hybrid DFT (HSE06) run on V_Se point defect in a suspended 2H-WSe2 monolayer (remark: such sites, shapes and spins missed their lab check) finished: net spin magnetic moment (q = 0) = 0.0 μB, net spin magnetic moment (q = -1) = 1 μB
hybrid DFT (HSE06) run on a Si dangling bond (backed by one Ge, one O and one Si) near the interface of HfO2/SiO2 on Si0.5Ge0.5(001) strained to Si, 0.4 Å into the Si0.5Ge0.5 from interface 4, the lower (001) face of Si0.5Ge0.5 against SiO2 (remark: one site in one model) finished: net spin moment, q = 0 = 1 μB, length of the shortest bond formed by the Si atom, with O, charge state 0 = 1.639 Å, atomic charge of Si in the intrinsic atomic orbital basis, charge state 0 = 0.55 e, Hirshfeld spin population of the most spin-polarized atom, Si, charge state 0 = 0.58 μB
hybrid DFT (HSE06) run on oxygen interstitial close to the amorphous Al2O3/amorphous InGa3Zn2O8 interface, 1.2 Å into the amorphous Al2O3 from interface 2, bonded to 1 Ga + 1 O + 1 Zn at charge +2, bonded to 2 Al + 1 Zn at charge -2 (remark: one site in one model; its depth differs with its charge) finished: net spin moment, q = +2 = 0.00 μB, d_min of the O atom (bond to O, q = +2) = 1.379 Å, atomic charge of O in the intrinsic atomic orbital basis, charge state +2 = -0.49 e
hybrid DFT (HSE06) run on N vacancy close to the Al0.25Ga0.75N(0001)/Al2O3 interface, 6.1-Å depth in Al0.25Ga0.75N relative to interface 2, (000-1) (N-polar) Al0.25Ga0.75N face adjoining Al2O3, bonded to 1 Al plus 3 Ga atoms (remark: one site in one model) finished: net spin moment, q = +2 = 1 μB, shortest interatomic distance across the vacant site, Al-Ga, for charge state q = +2 = 3.50 Å, Hirshfeld spin population of the most spin-polarized atom, Ga, charge state +2 = 0.15 μB
r2SCAN+rVV10 run on one Se atom on free-standing graphene with a single C vacancy, at the transition state for passing through finished: magnetic moment from the integrated net spin density = 0.00 μB
hybrid DFT (HSE06) run on N_S point defect in suspended monolayer 1T-PtS2 (remark: such sites, shapes and spins missed their lab check) finished: net spin magnetic moment (q = +1) = 0.0 μB, dNN(N–Pt), q = +1 = 2.02 Å, Bader partial charge on the N atom, cell charge +1 = -0.61 e, net spin magnetic moment (q = 0) = 1 μB, dNN(N–Pt), q = 0 = 2.07 Å, Bader partial charge on the N atom, cell charge 0 = -0.67 e
hybrid DFT (HSE06) run on complex of one oxygen vacancy and 2 fluorine atoms near the a-Al2O3/a-InGaZn4O7 interface, 1.9 Å into the a-Al2O3 from interface 1 (remark: one site in one model) finished: net spin moment, q = +2 = 0.00 μB
hybrid DFT (HSE06) run on interstitial Mo inside the layer in free-standing monolayer MoS2 (2H) under 2% biaxial compression (remark: the same atoms are lower as another defect; such sites, shapes and spins missed their lab check) finished: net spin magnetic moment (q = +1) = 1 μB, net spin magnetic moment (q = 0) = 0.0 μB, net spin magnetic moment (q = -1) = 1 μB
hybrid DFT (HSE06) run on V_O defect in the interface region of a-SiO2 on a-InGaZnO4, site in the amorphous InGaZnO4 film, 4.3 Å off interface 2, CN = 4 (Zn) (remark: one site in one model) finished: net spin moment, q = +2 = 0.00 μB, d(Zn–Zn), shortest across the vacancy in the +2 charge state = 3.08 Å
hybrid DFT (HSE06) run on V_O defect in the interface region of a-Al2O3 on a-In3GaZn2O8, site in the amorphous Al2O3 film, 2.1 Å off interface 2, CN = 2 (Al) (remark: one site in one model) finished: net spin moment, q = +1 = 1 μB, d(Al–Al), shortest across the vacancy in the +1 charge state = 3.26 Å, Hirshfeld spin population of the most spin-polarized atom, Al, charge state +1 = 0.34 μB
rev-vdW-DF2 on r2SCAN+rVV10 geometries run on single H2O molecule on suspended graphene with a one-ring hexavacancy whose 6 edge carbons are substituted by nitrogen, dissociated and chemisorbed (remark: one such state, which may not be the lowest; the spin state depends on the k-mesh) finished: magnetic moment from the integrated net spin density = 0.00 μB
hybrid DFT (HSE06) run on Al adatom defect on a suspended 1T-ZrS2 monolayer (remark: such sites, shapes and spins missed their lab check) finished: net spin magnetic moment (q = +2) = 1 μB, dNN(Al–S), q = +2 = 2.31 Å, Δz of Al above the outermost atomic plane (q = +2) = 1.15 Å, Bader partial charge on the Al atom, cell charge +2 = 1.72 e, net spin magnetic moment (q = +1) = 0.0 μB, dNN(Al–S), q = +1 = 2.63 Å
hybrid DFT (HSE06) run on •Si≡Si3 defect near the Al2O3/Si(001) interface, 0.9 Å beneath the top (001) surface of Si in contact with Al2O3, interface 1 (remark: one site in one model) finished: net spin moment, q = +1 = 0.00 μB, d_min of the Si atom (bond to Si, q = +1) = 2.269 Å, atomic charge of Si in the intrinsic atomic orbital basis, charge state +1 = 0.21 e
hybrid DFT (HSE06) run on oxygen vacancy complexed with nitrogen in the vicinity of the interface of amorphous Al2O3 with bixbyite-type In2O3(001), depth into In2O3 (bixbyite) from interface 1: 2.4 Å (remark: one site in one model) finished: net spin moment, q = +3 = 2 μB, length of the shortest bond formed by the N atom, with O, charge state +3 = 1.24 Å, atomic charge of N in the intrinsic atomic orbital basis, charge state +3 = -0.11 e, Hirshfeld spin population of the most spin-polarized atom, N, charge state +3 = 1.07 μB
hybrid DFT (HSE06) run on As dangling bond (backed by one Al, one Ga and one In) with added OH near the interface of Al2O3 on As-terminated In0.5Ga0.5As(001), 0.8 Å from interface 2 on the In0.5Ga0.5As side, bottom As-terminated In0.5Ga0.5As(001) surface in contact with Al2O3 (remark: one site in one model; the passivant doesn't stay bonded at the defect; the defect moves or rebonds away from this site) finished: net spin moment, q = -1 = 1 μB, Hirshfeld spin population of the most spin-polarized atom, As, charge state -1 = 0.41 μB
hybrid DFT (HSE06) run on an O vacancy near the interface of amorphous HfO2 on amorphous Al2O3, 3.0 Å into the amorphous HfO2 from interface 2, at a site bonded to 2 Hf (remark: one site in one model) finished: net spin moment, q = +2 = 0.00 μB, d(Hf–Hf), shortest across the vacancy in the +2 charge state = 4.46 Å
hybrid DFT (HSE06) run on near-interfacial V_O defect with one N atom added, a-Al2O3 on a-InGaZnO4, 2.5 Å into the a-InGaZnO4 from interface 2 (remark: one site in one model) finished: net spin moment, q = 0 = 1 μB, length of the shortest bond formed by the N atom, with Ga, charge state 0 = 1.903 Å, atomic charge of N in the intrinsic atomic orbital basis, charge state 0 = -0.79 e, Hirshfeld spin population of the most spin-polarized atom, N, charge state 0 = 0.78 μB
hybrid DFT (HSE06) run on a Ge dangling bond (backed by three Ge) with added H near the interface of GeO2 on Ge(001) (model 2), 2.3 Å into the Ge from interface 1 (remark: one site in one model) finished: net spin moment, q = 0 = 0.00 μB
hybrid DFT (HSE06) run on W on Hf's site near the interface of amorphous HfO2 on amorphous InGa3Zn2O8, 0.6 Å into the amorphous HfO2 from interface 2, at a site bonded to 6 O (remark: one site in one model) finished: net spin moment, q = +1 = 1 μB, length of the shortest bond formed by the W atom, with O, charge state +1 = 1.818 Å, atomic charge of W in the intrinsic atomic orbital basis, charge state +1 = 1.82 e, Hirshfeld spin population of the most spin-polarized atom, W, charge state +1 = 0.76 μB
RPBE-D3(0) on r2SCAN+rVV10 geometries run on one F atom on free-standing monolayer 1H-MoS2 with O in place of one S of the upper face, where it lands from below finished: magnetic moment from the integrated net spin density = 1 μB
hybrid DFT (HSE06) run on Ga dangling bond (backed by three N) with added OH near the interface of SiO2 on the polar faces of GaN, SiO2/GaN interface 1, gallium-polar (0001) orientation of the GaN, 0.7 Å into the GaN (remark: one site in one model; the defect moves or rebonds away from this site) finished: net spin moment, q = +2 = 0.00 μB
hybrid DFT (HSE06) run on a Si dangling bond (backed by three Si) with added H near the interface of nitrided SiO2 on Si(001), 1.4 Å into the Si from interface 1 (remark: one site in one model) finished: net spin moment, q = 0 = 0.00 μB
hybrid DFT (HSE06) run on Ga vacancy near the interface of Al2O3 on GaN(0001), interface 1: Ga-polar GaN(0001) against Al2O3, site 6.1 Å into GaN with 4 N neighbours (remark: one site in one model; the defect moves or rebonds away from this site) finished: net spin moment, q = +2 = 1 μB, d(N–N), shortest across the vacancy in the +2 charge state = 1.42 Å, Hirshfeld spin population of the most spin-polarized atom, N, charge state +2 = 0.42 μB
hybrid DFT (HSE06) run on Si vacancy close to the interface of a Si0.5Ge0.5 epilayer pseudomorphically strained to Si(001), in the Si0.5Ge0.5, 4.9 Å away from interface 1, site bonded to 2 germanium and 2 silicon atoms (remark: one site in one model) finished: net spin moment, q = -2 = 0.00 μB, d(Si–Si), shortest across the vacancy in the -2 charge state = 2.68 Å